Crystal	Symmetry	Method	Result
vanadium ruthenium germanide (VRuGe)	P-3m1, #164	DFT (r2SCAN)	V 3d partial density of states at the Fermi level per eV per V atom 0.99; Ru 4d partial density of states at the Fermi level per eV per Ru atom 0.69; Ge 4s partial density of states at the Fermi level per eV per Ge atom 0.026; Ge 4p partial density of states at the Fermi level per eV per Ge atom 0.11
V-Ni-Ir compound VNi₄Ir	C2/m, #12	DFT (r2SCAN)	V 3d partial density of states at the Fermi level per eV per V atom 1.06; Ni 3d partial density of states at the Fermi level per eV per Ni atom 0.69; Ir 5d partial density of states at the Fermi level per eV per Ir atom 0.90
La3Ni3Al2	Pnma	DFT (r2SCAN)	La 5d partial density of states at the Fermi level per eV per La atom 0.84; La 4f partial density of states at the Fermi level per eV per La atom 0.097; Ni 3d partial density of states at the Fermi level per eV per Ni atom 0.36; Al 3p partial density of states at the Fermi level per eV per Al atom 0.59
Ta-W compound TaW₂	C2/m, #12	DFT (r2SCAN)	Ta 5d partial density of states at the Fermi level per eV per Ta atom 0.35; W 5d partial density of states at the Fermi level per eV per W atom 0.28
ordered YGa₀.₅Al₀.₅	P2₁/m, #11	DFT (r2SCAN)	Y 4d partial density of states at the Fermi level per eV per Y atom 0.82; Ga 4s partial density of states at the Fermi level per eV per Ga atom 0.006; Ga 4p partial density of states at the Fermi level per eV per Ga atom 0.29; Al 3p partial density of states at the Fermi level per eV per Al atom 0.30
protactinium tin nitride (PaSnN)	P4/nmm, #129	DFT (r2SCAN)	Pa 6d partial density of states at the Fermi level per eV per Pa atom 0.38; Pa 5f partial density of states at the Fermi level per eV per Pa atom 1.46; Sn 5s partial density of states at the Fermi level per eV per Sn atom 0.024; Sn 5p partial density of states at the Fermi level per eV per Sn atom 0.33; N 2p partial density of states at the Fermi level per eV per N atom 0.022
barium lanthanum telluride (BaLa₂Te₃)	P-3m1, #164	r2SCAN+rVV10	Ba 5d partial density of states at the Fermi level per eV per Ba atom 0.46; La 5d partial density of states at the Fermi level per eV per La atom 0.83; La 4f partial density of states at the Fermi level per eV per La atom 0.19; Te 5s partial density of states at the Fermi level per eV per Te atom 0.002; Te 5p partial density of states at the Fermi level per eV per Te atom 0.047
Zr-In-Sn compound ZrInSn₂	P4/mmm, #123	DFT (r2SCAN)	Zr 4d partial density of states at the Fermi level per eV per Zr atom 0.97; In 5s partial density of states at the Fermi level per eV per In atom 0.046; In 5p partial density of states at the Fermi level per eV per In atom 0.27; Sn 5s partial density of states at the Fermi level per eV per Sn atom 0.077; Sn 5p partial density of states at the Fermi level per eV per Sn atom 0.29
Y-Co-Ir compound Y₆CoIr	Pmc2₁, #26	DFT (r2SCAN)	Y 4d partial density of states at the Fermi level per eV per Y atom 0.97; Co 3d partial density of states at the Fermi level per eV per Co atom 0.57; Ir 5d partial density of states at the Fermi level per eV per Ir atom 0.22
Ca-In-Ga compound Ca₃InGa	Cmcm, #63	DFT (r2SCAN)	Ca 3d partial density of states at the Fermi level per eV per Ca atom 0.29; In 5s partial density of states at the Fermi level per eV per In atom 0.033; In 5p partial density of states at the Fermi level per eV per In atom 0.44; Ga 4s partial density of states at the Fermi level per eV per Ga atom 0.043; Ga 4p partial density of states at the Fermi level per eV per Ga atom 0.42
Ta-Ir-Ga compound Ta₄Ir₅Ga	Pmmm, #47	DFT (r2SCAN)	Ta 5d partial density of states at the Fermi level per eV per Ta atom 0.91; Ir 5d partial density of states at the Fermi level per eV per Ir atom 0.38; Ga 4s partial density of states at the Fermi level per eV per Ga atom 0.021; Ga 4p partial density of states at the Fermi level per eV per Ga atom 0.20
Ti-Pd-Sn compound Ti₆PdSn₂	P-62m, #189	DFT (r2SCAN)	Ti 3d partial density of states at the Fermi level per eV per Ti atom 0.83; Pd 4d partial density of states at the Fermi level per eV per Pd atom 0.14; Sn 5s partial density of states at the Fermi level per eV per Sn atom 0.007; Sn 5p partial density of states at the Fermi level per eV per Sn atom 0.14
Zr2Ge	I4/mmm	DFT (r2SCAN)	Zr 4d partial density of states at the Fermi level per eV per Zr atom 0.67; Ge 4s partial density of states at the Fermi level per eV per Ge atom 0.006; Ge 4p partial density of states at the Fermi level per eV per Ge atom 0.12
yttrium platinum indium germanide (Y₄PtInGe₄)	C2/m, #12	DFT (r2SCAN)	Y 4d partial density of states at the Fermi level per eV per Y atom 0.60; Pt 5d partial density of states at the Fermi level per eV per Pt atom 0.20; In 5s partial density of states at the Fermi level per eV per In atom 0.080; In 5p partial density of states at the Fermi level per eV per In atom 0.19; Ge 4s partial density of states at the Fermi level per eV per Ge atom 0.027; Ge 4p partial density of states at the Fermi level per eV per Ge atom 0.18
A-site-ordered BaLaMn₂O₆	-	r2SCAN+U	Ba 5d partial density of states at the Fermi level per eV per Ba atom 0.002; La 5d partial density of states at the Fermi level per eV per La atom 0.002; La 4f partial density of states at the Fermi level per eV per La atom 0.001; Mn 3d partial density of states at the Fermi level per eV per Mn atom 0.25; O 2p partial density of states at the Fermi level per eV per O atom 0.059
scandium tantalum carbide (ScTa₄C₄)	I4/m, #87	DFT (r2SCAN)	Sc 3d partial density of states at the Fermi level per eV per Sc atom 0.31; Ta 5d partial density of states at the Fermi level per eV per Ta atom 0.25; C 2p partial density of states at the Fermi level per eV per C atom 0.054
Mg-Pd-Zn compound MgPd₂Zn₂	P4/mbm, #127	DFT (r2SCAN)	Pd 4d partial density of states at the Fermi level per eV per Pd atom 0.13; Zn 3d partial density of states at the Fermi level per eV per Zn atom 0.007
TiNi15Ge4	P4/mmm	DFT (r2SCAN)	Ti 3d partial density of states at the Fermi level per eV per Ti atom 0.13; Ni 3d partial density of states at the Fermi level per eV per Ni atom 0.61; Ge 4s partial density of states at the Fermi level per eV per Ge atom 0.016; Ge 4p partial density of states at the Fermi level per eV per Ge atom 0.091
Y-Al compound Y₂Al	Pnma, #62	DFT (r2SCAN)	Y 4d partial density of states at the Fermi level per eV per Y atom 0.93; Al 3p partial density of states at the Fermi level per eV per Al atom 0.30
barium iron aluminum oxide (Ba₃Fe₂AlO₉)	P-3m1, #164	r2SCAN+U	Ba 5d partial density of states at the Fermi level per eV per Ba atom 0.030; Fe 3d partial density of states at the Fermi level per eV per Fe atom 0.13; Al 3p partial density of states at the Fermi level per eV per Al atom 0.020; O 2p partial density of states at the Fermi level per eV per O atom 0.61
BaBi	C2/m	r2SCAN+rVV10	Ba 5d partial density of states at the Fermi level per eV per Ba atom 0.11; Bi 6s partial density of states at the Fermi level per eV per Bi atom 0.016; Bi 6p partial density of states at the Fermi level per eV per Bi atom 0.20
V-Co-Rh compound V₂CoRh	P4/mmm, #123	DFT (r2SCAN)	V 3d partial density of states at the Fermi level per eV per V atom 1.34; Co 3d partial density of states at the Fermi level per eV per Co atom 0.57; Rh 4d partial density of states at the Fermi level per eV per Rh atom 0.40
Mg-Zr-Zn compound MgZrZn₁₀	Pmmm, #47	DFT (r2SCAN)	Zr 4d partial density of states at the Fermi level per eV per Zr atom 1.16; Zn 3d partial density of states at the Fermi level per eV per Zn atom 0.007
Sc-Ta-Ru compound ScTaRu₂	P4/mmm, #123	DFT (r2SCAN)	Sc 3d partial density of states at the Fermi level per eV per Sc atom 0.11; Ta 5d partial density of states at the Fermi level per eV per Ta atom 0.23; Ru 4d partial density of states at the Fermi level per eV per Ru atom 0.12